r2SCAN on r2SCAN+rVV10 geometries predicts that a surface Cu atom (bonded to 9 Cu, and to Cl and Ge of the adsorbate; 0.1 Å above the adsorbate-free surface's top heavy atom; one of 2 alike) beside intact adsorbed GeCl2 on Cu(111) (clean surface) (adsorption density 1.14 nm⁻²) (remark: at best metastable, as a reacted form is lower) has a ground-state q<sub>Bader</sub>(Cu) of 0.11 e and a Bader charge on core-ionised Cu, counting the hole's positive charge of 0.62 e.